Simulation summary

| compound | symmetry | theory | speed of sound (longitudinal, polycrystalline) [km/s] | vt (polycrystal) [km/s] | Debye temperature from elastic wave velocities [K] |
|---|---|---|---|---|---|
| ScMoCr₄ | #216 | PET-OMat-S (machine-learned potential) | 6.371 | 3.101 | 432.1 |
| K₂VMnF₆ | #225 | SevenNet-0 (machine-learned potential) | 5.224 | 2.759 | 370.8 |
| Zr3Pt6Fe2Co | C2/m | r2SCAN | 4.734 | 2.564 | 341.2 |
| Mn₂BiS | #166 | PBEsol | 3.716 | 2.098 | 268.3 |
| NbIrZn | #63 | PBEsol | 5.040 | 2.446 | 328.4 |
| ordered Zn₀.₂₅Cd₀.₇₅S₀.₂₅Te₀.₇₅ | #8 | HSE06 | 3.557 | 1.798 | 191.2 |
| MgBeGe₂As₂P₂ | #5 | r2SCAN | 5.811 | 3.345 | 401.5 |
| BeMg₂ZnS₄ | #111 | LDA | 6.415 | 3.230 | 405.6 |
| half-Heusler TiRhSb | - | PBEsol | 5.422 | 2.736 | 344.7 |
| Cs2Rb3KAt6 | Cm | PBEsol | 1.825 | 0.970 | 85.71 |
| Ga2AsP | Cm | r2SCAN | 5.589 | 3.290 | 390.7 |
| CuNbF₆ | #225 | SevenNet-l3i5+D3(BJ) (machine-learned potential) | 4.254 | 1.961 | 254.7 |